Calculated properties

TiN on 2.4 nm HfO2 and 0.7 nm SiO2, cap plane with 3 Zr, oxygen plane with 3 vacant, contact plane with 4 vacant, second plane with 2 O / PBE / threshold voltage: 0.0680 V / log10 of the gate leakage: -5.47 A/cm² / channel charge: 8.95 10¹²/cm² / effective work function: 4.28 eV / work of separation: 6.55 J/m²
TaC on 1.2 nm HfO2 and 0.4 nm SiO2, cap plane with 1 Ta and 1 Ti, oxygen plane with 3 C / LDA / threshold voltage: 0.110 V / channel charge: 14.4 10¹²/cm² / effective work function: 4.29 eV / work of separation: 9.06 J/m²